Calculated properties

optB88-vdW gives orthorhombic WIrO₄ [Cmmm] (-0.8% uniaxial deformation along [010]) a volume of 11.3 Å³ per atom. DFT (PBE) predicts that monoclinic NbSnO₄ [P2/c] has a volume of 13.1 Å³ per atom. PET-OMat-S (machine-learned potential) predicts that Ta3Nb4Ru7 [P4mm] (+0.75% biaxial strain in the (001) plane) has a volume of 16.3 Å³ per atom. MACE-MPA-0 (machine-learned potential) predicts that PbGe3O8 [Cmmm] has a formation energy of -1.51 eV per atom. DFT (r2SCAN) predicts that NbMo3N4 [P-6m2] (+2% biaxial strain in the (10-10) plane) has a lattice constant c of 11.66 Å, a density of 8.625 g/cm³, a mean distance to the nearest neighbour of 2.174 Å, a shortest distance from N to its first shell of neighbours of 2.136 Å, a longest distance from N to its first shell of neighbours of 2.282 Å and a strain normal to the (10-10) plane of -1.260 %. optB88-vdW+U gives AuAlOSe [R3m] a density of states within about 0.2 eV of the Fermi level of 0.283 states/eV per atom and a mean Fermi velocity of 8.408 10⁵ m/s. DFT (PBEsol) gives an atomically thin sheet of molybdenum ditelluride (MoTe₂) (under an in-plane biaxial strain of +1%) an electron affinity of 3.87 eV. PET-OMAD-S (machine-learned potential) predicts that trigonal CdCu₃S₂Se₂ [P3m1] has a lowest optical phonon at the zone centre (negative if imaginary) of 30.13 cm⁻¹. AM05 predicts that trigonal ordered Mg₀.₂₅Cd₀.₇₅O [P3m1] (remark: doubtful: the gap is so narrow that the bands may be crossed or inverted) has a computed smallest direct gap of 0.132 eV. LDA+SOC predicts that tetragonal silver sulphide (Ag₂S) [P4₃2₁2] has a density of states within about 0.4 eV of the Fermi level of 0.184 states/eV per atom. rev-vdW-DF2 gives antifluorite potassium hexachloroplatinate(IV) a computed smallest direct gap of 1.523 eV. PBE+D4 predicts that CuAu-ordered Al₀.₅Ga₀.₅N has a volume of 10.9 Å³ per atom.